Calculated properties

Crystal & Space group & System & Theory & Bulk modulus [GPa] \\
\hline
TiCoN$_{2}$ & P3m1, No. 156 & - & PBEsol & 264 \\
CaGeSeO6 & P312 & - & PBEsol & 121 \\
ZnCoIrTa & F-43m, No. 216 & - & PBEsol & 245 \\
Nb$_{4}$Hf & C2/m, No. 12 & lattice parameters set to TiNb$_{4}$ values & PET-OMAD-S (machine-learned potential) & 159 \\
Cd$_{4}$STe$_{3}$ & P3m1, No. 156 & - & PBEsol & 44 \\
Cu$_{2}$AgAsSe$_{4}$ & I-42m, No. 121 & lattice parameters set to AgCu$_{2}$SbSe$_{4}$ values & PBEsol & 51 \\
Sn$_{2}$CaS$_{3}$ & P-3m1, No. 164 & - & WC & 62 \\
Ni$_{4}$Ti$_{3}$Mg & R-3m, No. 166 & - & SevenNet-0 (machine-learned potential) & 139 \\
WTiS$_{2}$Se$_{2}$ & P-3m1, No. 164 & lattice parameters set to NbWS$_{2}$Se$_{2}$ values & r2SCAN+D3(BJ) & 50 \\
Pb2Ta2O7 & Fd-3m & on the lattice of Ca2Ta2O7 & MACE-MPA-0 (machine-learned potential) & 229 \\
Al$_{2}$Cu$_{3}$La & P6/mmm, No. 191 & - & vdW-DF-cx & 96 \\
AgSmSe2 & R-3m & - & PET-OMat-S (machine-learned potential) & 55 \\